First-principles data

| Compound | Space group | Case | Functional | Remark | Result |
|---|---|---|---|---|---|
| baddeleyite-type hafnium oxide | - | ruthenium in an interstitial position, charge state +2, S = 1, approximately C<sub>i</sub> symmetry | r²SCAN on HSE06 geometries | the ground state is unsure | total hafnium spin population -0.01 electrons; total oxygen spin population 0.41 electrons; total ruthenium spin population 1.59 electrons |
| zircon-type hafnium silicate | - | oxygen divacancy, -3 charge state, S = 1/2, symmetry close to C1 | DFT-HSE06 | - | total hafnium spin population 0.65 electrons; total oxygen spin population 0.23 electrons; total silicon spin population 0.12 electrons |
| HZO | Pc, #7 | oxygen divacancy, polar orthorhombic phase, Hf and Zr in alternate (001) planes, charge +1, spin 1/2, on the O site with 1 Hf and 2 Zr at a mean 2.11 Å and the O site with 2 Hf and 2 Zr at a mean 2.19 Å, about C1 symmetry | PBEsol on HSE06 geometries | - | total hafnium spin population 0.23 electrons; total oxygen spin population 0.35 electrons; total zirconium spin population 0.42 electrons |